DFT results

monoclinic Y2Sc2InN5 (C2/m, #12), (100) surface plane, 4.8 Å film
functional: PBEsol
work function: 3.74 eV

TaNbP2 (Imm2), (010) surface, 10.0 Å film
functional: PBE
work function: 4.68 eV

rhombohedral SnBi2Se2Te2 (R3m, #160), sheet, 2 layers
functional: r2SCAN
remark: doubtful
work function: 4.01 eV

Bi3SbTe6, Pb atom occupying a Bi lattice site (site 1 of 3) in a sheet, 1 in 6
functional: PBEsol+D3(BJ)
work function: 5.29 eV

RuB2-type OsB2, (100) surface plane, 5.7 Å film
functional: PBEsol
work function: 5.24 eV

NbS2, Cl atom occupying a S lattice site in a sheet, 1 in 24
functional: r2SCAN
work function: 5.63 eV

In5GaSe6, neutral In monovacancy (site 4 of 5) in a sheet, 36-atom cell
functional: PBEsol
remark: doubtful
work function: 5.70 eV

tetragonal Zr2Ni (I4/mcm, #140), (101) surface plane, 4.0 Å film
functional: r2SCAN
work function: 3.57 eV

hexagonal AlB2 (P6/mmm, #191), (11-20) surface plane, 9.0 Å film
functional: LDA
work function: 4.99 eV

Fe3Sn, (0001) film, about 8 Å thick, with Ge for the outermost Sn
functional: PW91
work function: 4.59 eV

cubic Cu (Fm-3m, #225), (001) surface plane, 10.7 Å film
functional: r2SCAN
work function: 4.50 eV
measured: work function = 4.59 eV (fcc, single crystal, (001) face)

orthorhombic TaW (Cmme, #67), (010) surface plane, 4.6 Å film
functional: PBEsol
work function: 4.74 eV

trigonal InGaBP3 (P3m1, #156), (11-20) surface plane, 5.6 Å film
functional: PW91
remark: doubtful
work function: 4.83 eV

hexagonal MoPI (P6_3mc, #186), sheet, 5 layers
functional: LDA
remark: doubtful
work function: 5.44 eV

L10 FePt (P4/mmm, #123), (101) surface plane, 10.9 Å film
functional: PBE
work function: 5.05 eV

monoclinic CoGe (C2/m, #12), (100) surface plane, 5.8 Å film
functional: LDA
work function: 4.27 eV

Rh (Fm-3m), (311) surface, 3.4 Å film
functional: PBEsol
work function: 4.80 eV
measured: Rh (Fm-3m): work function = 4.65 eV (mean of literature values, surface cleanliness less certain)

anduoite (RuAs2), (100) surface plane, 8.1 Å film
functional: PBE
work function: 4.81 eV

YAlSi (Cmcm), (100) surface, 4.0 Å film
functional: r2SCAN
work function: 3.53 eV

cubic Co (Fm-3m, #225), (110) surface plane, 6.1 Å film
functional: PBEsol
work function: 4.62 eV
measured: Co (fcc, Fm-3m): work function = 5 eV

PtNiGeSi (P4mm), (110) surface, 7.1 Å film
functional: revPBE
work function: 4.57 eV

orthorhombic TiCoNi2Al2 (Amm2, #38), (010) surface plane, 6.2 Å film
functional: LDA
work function: 4.58 eV

alpha-Ga, (010) surface plane, 7.7 Å film
functional: LDA
work function: 4.41 eV
measured: Ga (Cmce): work function = 4.2 eV (metallic)

hexagonal Mn2SbBi (P-6m2, #187), (11-20) surface plane, 8.4 Å film
functional: PBE
work function: 4.25 eV